Computed values

Within optB88-vdW//rev-vdW-DF2, MoCl3 adsorbed on Mo(111) (remark: the same calculation in rev-vdW-DF2 missed its lab check; some starts fell apart, so it may be short-lived) is found to have a chemisorption or physisorption energy (negative if bound) of -7.07 eV and a formation energy, ΔE$_{form}$, using solid Mo, HCl gas and H$_{2}$ gas as references of -6.28 eV.

Within rev-vdW-DF2, CH$_{3}$N(C)CH$_{3}$* on Co(0001) is found to have a q$_{ads}$ (Bader) of -0.26 e, a work function change upon adsorption at one adsorbate per 0.85 nm² of -1.21 eV and a highest adsorbate normal-mode frequency (harmonic approximation) of 3024 cm⁻¹.

Within ωB97M-V//ωB97X-D3(BJ), the gas-phase dissociation CoCp⁻ → Co + Cp⁻ (remark: not checked against measurements; unsure, as CCSD(T) disagrees; a structure keeps a stray imaginary mode) is found to have an energy of dissociation at 0 K of 1.94 eV.

Within r2SCAN+rVV10, GaN(0001) with every outermost Ga singly capped (OH:H$_{2}$O = 3:1), after adsorptive uptake of 7.6 HF nm⁻² (A = 1.05 nm² per surface cell) (remark: a rebuilt layer, which a real surface needn't reach; the polar slab has an unscreened field; the starting surface has a lower form) is found to have a vacuum level shift relative to the unmodified surface, referenced to the electrostatic potential deep in the slab of 0.84 eV.

Within r2SCAN+rVV10, rock salt GaN with Mg on 4.17% of the cation sites and O on 4.17% of the anion sites (stress-free, one quasi-random Ga46Mg2N46O2 cell) is found to have a mean Ga charge state from Bader partitioning, positive for electron loss of 1.76 e, a mean Mg charge state from Bader partitioning, positive for electron loss of 1.73 e, a mean O charge state from Bader partitioning, positive for electron loss of -1.45 e and a mean N charge state from Bader partitioning, positive for electron loss of -1.78 e.

the dissociation of adsorbed Ru(CH$_{2}$CHCHCH$_{2}$) into adsorbed Ru(CH$_{2}$CHCHCH) and H on Ru(0001) was studied in rev-vdW-DF2 (remark: this method missed its lab check), where its energy barrier for the surface reaction from the adsorbed initial state equals 0.35 eV.

Within r2SCAN+rVV10, the reaction P-O + NH3 → P-NH2 + H-O of one molecule with one P-O bond in phosphosilicate glass (PSG) with P:Si = 1:8 (Si$_{32}$P$_{4}$O$_{74}$ model) (pre-reaction complex at one 1.59 Å bond chosen for a low-energy transition state, attacked P bonded to 4 O, leaving O bonded to 2 P, P–O–P angle 132°) (remark: the glass is a bond-switching model) is found to have a Bader charge on the attacked P atom of 3.76 e, a QTAIM charge of the leaving O atom of -1.55 e, a partial charge (Bader) on the molecule's N of -1.23 e and a Bader charge of the transferred hydrogen of 0.44 e.

hcp Pb (r2SCAN-relaxed structure) was studied in LAK, where its average Fermi velocity equals 13.5 ×10⁵ m/s.